DFT results

At the r2SCAN+rVV10 level, Ba3Al2Si2H2 (R-3m) shows a net moment of 0.00 μB per atom.

According to PBEsol, SiC: 4H-SiC with 2 Al, 1 C and 1 N added, and 2 Si removed, in charge state −2, structure 214ebe has an energy from the start of -1.31 eV.

According to r²SCAN, TiNbSi3Sb (Pmmn, #59) has an energy of formation of -0.50 eV per atom.

At the learned potential, on a structure that it relaxed and DFT didn't level, the (100) surface of PrCoSn3 (I4mm) shows an adsorption energy of C by a learned potential, on a structure that it relaxed and DFT didn't of 2.39 eV, an adsorption energy of CH3 by a learned potential, on a structure that it relaxed and DFT didn't of 0.64 eV and an adsorption energy of C less that of CH3 by a learned potential, on a structure that it relaxed and DFT didn't of 1.74 eV.